Simulation summary

1. MnFeNi2 [P4mm]: PET-OMat-S (machine-learned potential) (remark: without LO-TO splitting) highest zone-center phonon frequency 273 cm⁻¹
2. InP, (110) film, about 8 Å thick: GGA-PBE electron affinity 3.89 eV
3. Mo1 Si8 W3 [Immm, #71]: GGA-PBE lattice constant a 4.564 Å, lattice constant b 7.869 Å, lattice constant c 9.127 Å, density 8.837 g/cm³, mean distance to the nearest neighbour 2.609 Å, shortest distance between two atoms 2.598 Å
4. Ge6 Si1 Sn1 [P3m1, #156], neutral vacancy on the tin sublattice, 32-atom cell, from the pure elements: BLYP (remark: doubtful: it includes the strain energy of another functional's geometry) formation energy 0.38 eV
5. Ge4 Ni1 Ru1 [R-3m, #166], (11-20) surface plane, 6.1 Å film: r²SCAN (remark: doubtful: it includes the strain energy of another functional's geometry) surface energy 1.02 J/m²
6. Cl8 K4 Mn1 Na2 [I4/mmm, #139]: HSE (remark: doubtful: it includes the strain energy of another functional's geometry) energy of mixing from Na6MnCl8 and K6MnCl8 in the Fm-3m structure 30.59 meV/atom
7. Cl6 K2 W1 [Fm-3m, #225]: WC (remark: doubtful) density of states within about 0.4 eV of the Fermi level 0.749 states/eV per atom
8. Zr2AgCuSi4 [P-4m2], Pt substituting for Ag, 1 in 4: revPBE density of states within about 0.4 eV of the Fermi level 0.390 states/eV per atom
9. Ge1 Si2 [C2/c, #15], (0 0 1) surface plane, 9.7 Å film, hydrogen-capped: AM05 electron affinity 3.56 eV
10. rock-salt TaC, (0 0 1) surface plane, 9.0 Å film: WC density of states within about 0.2 eV of the Fermi level 0.320 states/eV per atom
11. Ag3 Au1 Mg4 [Im-3m, #229]: SevenNet-l3i5 (machine-learned potential) shear modulus (Hill average) 12.52 GPa, Young's modulus (Hill average) 35.34 GPa, highest zone-centre vibration of the computed cell 230.2 cm⁻¹, energy of mixing from MgAu and MgAg in the Pm-3m structure 5.384 meV/atom
12. Br2 Ge3 N2 Sn1, 2D form: GGA-PBE (remark: doubtful) ionization potential 5.36 eV